{"formula": "Ga5N2P2As", "sg": "Imm2", "xc": "HISS", "electron effective mass [m₀]": 0.15}
{"formula": "Cd3STe2", "sg": "P3m1", "case": "(11-20) surface plane, 8.9 Å film", "xc": "DFT (r2SCAN)", "E_vac − E_CBM [eV]": 3.92}
{"formula": "Zn2SiO4", "sg": "I-42d", "case": "Pd substituting for Zn, 1 in 12", "xc": "DFT-PBEsol", "calculated energy separation between the highest filled and lowest empty states [eV]": 0.469}
{"formula": "HfZrTi2As2", "sg": "Cmcm", "xc": "hybrid DFT (HSE06)", "E_f [eV/atom]": -1.08}
{"formula": "PtAg3", "sg": "Pm-3m", "case": "Sc atom occupying an Ag lattice site (Sc_Ag), 1 in 24", "xc": "DFT (r2SCAN)", "average DOS within approximately ±0.4 eV of the Fermi level [states/eV per atom]": 0.260}
{"formula": "TiMnFeCo", "sg": "F-43m", "xc": "SevenNet-0 (machine-learned potential)", "E_f [eV/atom]": -0.25}
{"formula": "dititanium nitride", "sg": "P-31m", "xc": "DFT (r2SCAN)", "average DOS within approximately ±0.2 eV of the Fermi level [states/eV per atom]": 0.758}
{"formula": "D0c Pt3Al", "case": "Pd atom occupying an Al lattice site (Pd_Al), 12.5% Pd", "xc": "DFT (r2SCAN)", "lattice parameter along the a axis [Å]": 5.510, "unit cell dimension c [Å]": 7.792, "avg. dopant–NN distance (12 neighbors) [Å]": 2.790, "change in average atomic volume [%]": 0.211}
{"formula": "Hf2SnS4Se2", "sg": "Cm", "case": "neutral vacant Hf site (Vac_Hf) (site 1 of 2), 27-atom cell", "xc": "HSE06+D3(BJ)", "calculated max. energy gap near EF [eV]": 1.227, "calculated energy separation between the highest filled and lowest empty states [eV]": 0.210}
{"formula": "BaCa2Mg2Sn2", "sg": "R-3m", "xc": "DFT (r2SCAN)", "average DOS within approximately ±0.2 eV of the Fermi level [states/eV per atom]": 0.201}
{"formula": "RbKSb2S4", "sg": "C2", "case": "(100) surface plane, 19.0 Å film", "xc": "hybrid DFT (HSE06)", "calculated bandgap energy [eV]": 2.44}
{"formula": "La4As2TeS", "sg": "Imma", "case": "neutral vacant Te site (Vac_Te), 32-atom cell", "xc": "AM05", "average DOS within approximately ±0.4 eV of the Fermi level [states/eV per atom]": 0.528}
{"formula": "La2Au3Zn6", "sg": "P31m", "xc": "HSEsol", "average DOS within approximately ±0.4 eV of the Fermi level [states/eV per atom]": 0.499}
{"formula": "LaGaAl", "sg": "P63/mmc", "case": "In atom occupying an Al lattice site (In_Al), 1 in 8", "xc": "r2SCAN+SOC", "average DOS within approximately ±0.4 eV of the Fermi level [states/eV per atom]": 0.534}
{"formula": "Ag2SnTe3", "sg": "Fdd2", "xc": "DFT-PBEsol", "lowest zone-centre optic mode frequency (negative when imaginary) [1/cm]": 19.69}
{"formula": "In7P2As2Sb3", "sg": "P1", "case": "neutral vacant In site (Vac_In) (site 1 of 7), 28-atom cell", "xc": "DFT (r2SCAN)", "calculated energy separation between the highest filled and lowest empty states [eV]": 0.000}
{"formula": "SrZn2Al6", "sg": "P4/mmm", "xc": "optB86b-vdW", "remark": "doubtful", "average DOS within approximately ±0.4 eV of the Fermi level [states/eV per atom]": 0.414}
{"formula": "1T-platinum disulfide", "case": "Zn atom occupying a Pt lattice site (Zn_Pt), 1 in 9", "xc": "rVV10", "remark": "doubtful: the moment doesn't fit the electron count, so bands are partly filled on this k-mesh", "total spin magnetic moment of the cell [Bohr magnetons]": 0.603, "maximum site-projected spin moment [Bohr magnetons]": 0.078}
{"formula": "manganese(II) nitride", "sg": "R-3c", "case": "(0001) surface plane, 6.8 Å film", "xc": "DFT-PBEsol", "workfunction [eV]": 5.39}
{"formula": "Sn3S2Se4", "case": "neutral vacant Sn site (Vac_Sn) (next to 1 S and 5 Se) in a sheet, 27-atom cell", "xc": "DFT (LDA)", "valence band maximum below the vacuum level [eV]": 5.65}
{"formula": "AlIn3P4", "sg": "Cmce", "xc": "hybrid DFT (HSE06)", "remark": "doubtful: it includes the strain energy of another functional's geometry", "alloy formation enthalpy from the P63/mmc parent compounds AlP and InP [meV per atom]": 39.75}
{"formula": "In2Ti2O7", "sg": "C2/m", "xc": "DFT-PBEsol", "electron effective mass [m₀]": 0.82}
{"formula": "MgCd4ZnTe6", "sg": "P3m1", "xc": "hybrid DFT (HSE06)", "calculated max. energy gap near EF [eV]": 1.718, "calculated energy separation between the highest filled and lowest empty states [eV]": 1.718}
{"formula": "Ge3Si", "sg": "I-42d", "xc": "DFT (r2SCAN)", "calculated minimum vertical band gap [eV]": 0.919}